First-principles data

a Si vacancy with added 2 H near the interface of SiO2 on the polar faces of 4H-SiC, 0.7 Å into the 4H-SiC from interface 1, the Si face, (0001), of 4H-SiC against SiO2 by HSE (remark: one site in one model; the passivant doesn't stay bonded at the defect; the defect moves or rebonds away from this site; its depth differs with its charge) → M_tot (spin) for charge state +2 0.00 μ_B
C replacing O, plus added H, near the interface of an amorphous SiO2 layer on amorphous InGaZnO4, 1.7 Å into the amorphous InGaZnO4 from interface 1 by HSE (remark: one site in one model) → M_tot (spin) for charge state -1 0.00 μ_B
C replacing O, plus added H, near the interface of an amorphous HfO2 layer on amorphous In3GaZn2O8, 2.5 Å into the amorphous In3GaZn2O8 from interface 1 by HSE (remark: one site in one model) → M_tot (spin) for charge state 0 1 μ_B, peak single-atom spin from Hirshfeld population analysis, on C, in the 0 charge state 0.53 μ_B
interstitial H near the SiO2/Ge(001) interface, 0.4 Å into the amorphous SiO2 from interface 2, bonded to 1 O at charge +1, bonded to 1 O at charge -1 by HSE (remark: one site in one model; the H stays a proton, with its electrons on the stack's own atoms) → M_tot (spin) for charge state 0 1 μ_B, shortest interatomic distance from the H atom to a bonded neighbour, O, charge state 0 0.963 angstrom, IAO charge on the hydrogen atom (q = 0) 0.40 e, peak single-atom spin from Hirshfeld population analysis, on Ge, in the 0 charge state 0.42 μ_B
H_i near the m-ZrO2(001)/a-SiO2 interface, 0.4 Å into the amorphous SiO2 from interface 1, bonded to 1 O at charge +1, bonded to 2 Zr at charge -1 by HSE (remark: one site in one model) → M_tot (spin) for charge state +1 0.00 μ_B, shortest interatomic distance from the H atom to a bonded neighbour, O, charge state +1 0.964 angstrom, IAO charge on the hydrogen atom (q = +1) 0.41 e
interstitial H near the interface of SiO2 on relaxed Si0.25Ge0.75(001), 8.7 Å into the Si0.25Ge0.75 from interface 1, bonded to 1 Ge + 1 Si at charge +1, bonded to 1 Si at charge -1 by HSE (remark: one site in one model) → M_tot (spin) for charge state 0 1 μ_B, shortest interatomic distance from the H atom to a bonded neighbour, Ge, charge state 0 1.674 angstrom, IAO charge on the hydrogen atom (q = 0) -0.07 e, peak single-atom spin from Hirshfeld population analysis, on Ge, in the 0 charge state 0.22 μ_B
a Si dangling bond (backed by three Si) with N in place of the Si near the interface of SiO2 on Si0.75Ge0.25(001) strained to Si, 0.8 Å into the Si0.75Ge0.25 from interface 2 by HSE (remark: one site in one model) → M_tot (spin) for charge state -2 0.00 μ_B, shortest interatomic distance from the N atom to a bonded neighbour, Si, charge state -2 1.677 angstrom, IAO charge on the nitrogen atom (q = -2) -1.09 e
an N dangling bond (backed by two Si) with added F near the interface of Si3N4 on the polar faces of Al0.25Ga0.75N, 3.3 Å into the amorphous Si3N4 from interface 1, the metal face, (0001), of Al0.25Ga0.75N against Si3N4 by HSE (remark: one site in one model; the passivant doesn't stay bonded at the defect; the defect moves or rebonds away from this site) → M_tot (spin) for charge state -2 0.00 μ_B, shortest interatomic distance from the F atom to a bonded neighbour, Si, charge state -2 1.711 angstrom, IAO charge on the fluorine atom (q = -2) -0.59 e
N vacancy plus Cl close to the interface between Al2O3 and the (0001) face of Al0.25Ga0.75N, 1.5 Å into the Al0.25Ga0.75N from interface 1, the Ga face, (0001), of Al0.25Ga0.75N against Al2O3 by HSE (remark: one site in one model) → M_tot (spin) for charge state 0 0.00 μ_B, shortest interatomic distance from the Cl atom to a bonded neighbour, Al, charge state 0 2.308 angstrom, IAO charge on the chlorine atom (q = 0) 0.04 e
Ga vacancy (V_Ga) near the heterojunction of pseudomorphic In0.5Ga0.5As with InP(001), 8.1 Å into the In0.5Ga0.5As from interface 1, at a site bonded to 4 As by HSE (remark: one site in one model; the defect moves or rebonds away from this site) → M_tot (spin) for charge state +2 1 μ_B, closest As–As distance across the vacancy at charge +2 2.47 angstrom, peak single-atom spin from Hirshfeld population analysis, on In, in the +2 charge state 0.21 μ_B
interstitial oxygen near the interface between amorphous ZrO2 and the underlying amorphous Al2O3, 4.9 Å into the amorphous Al2O3 from interface 1, bonded to 2 Al + 1 O at charge +2, bonded to 4 Al at charge -2 by HSE (remark: one site in one model) → M_tot (spin) for charge state -1 1 μ_B, shortest interatomic distance from the O atom to a bonded neighbour, Al, charge state -1 1.811 angstrom, IAO charge on the oxygen atom (q = -1) -0.66 e, peak single-atom spin from Hirshfeld population analysis, on O, in the -1 charge state 0.47 μ_B
F-decorated V_N near the interface between Si3N4 and the polar GaN surfaces, 1.4 Å into the GaN from interface 1, the Ga face, (0001), of GaN against Si3N4 by HSE (remark: one site in one model) → M_tot (spin) for charge state +2 0.00 μ_B, shortest interatomic distance from the F atom to a bonded neighbour, Ga, charge state +2 2.162 angstrom, IAO charge on the fluorine atom (q = +2) -0.44 e